Task: estimate the TASK result for a single oxygen vacancy near the interface between (100)-oriented orthorhombic Hf₀.₅Zr₀.₅O₂ and the amorphous Al₂O₃ beneath it (0.7 angstroms inside the Al₂O₃ (amorphous) from interface 1) (remark: one site in one model; shallow levels aren't counted; a lower structure may be missing).
Answer: stable charge with the Fermi level at the VBM of orthorhombic Hf0.5Zr0.5O2 2 e and stable charge with the Fermi level at the CBM of orthorhombic Hf0.5Zr0.5O2 0.00 e

Q: What does HISS give for Si replacing Hf near the interface of (100)-oriented orthorhombic Hf₀.₅Zr₀.₅O₂ on amorphous SiO₂ (6.3 Å into orthorhombic Hf₀.₅Zr₀.₅O₂ from interface 1, site bonded to 7 O) (remark: one site in one model; shallow levels aren't counted)?
A: The stable charge with the Fermi level at the VBM of orthorhombic Hf0.5Zr0.5O2 is 2 e and the stable charge with the Fermi level at the CBM of orthorhombic Hf0.5Zr0.5O2 is -2 e.